Simulation summary

Compound; Space group; Method; Computed band-gap energy [eV]
CeNi2Bi2; C2/m, #12; PBE; 0.00